According to rev-vdW-DF2, CH3CHOH on Ir(111) + 2.5 Me-amd/nm² precoverage (1.61 nm² cell, Me-amd: N,N'-dimethylacetamidinate) has a sum of net atomic Bader charges over the adsorbate of -0.18 e, a Δφ on adsorption of 0.13 eV and a largest harmonic frequency of the adsorbed species of 3354 cm-1.